ordered LaGa0.5Al0.5O3 [I4/m] by LDA => hole effective mass (harmonic mean over directions) 1.206 m₀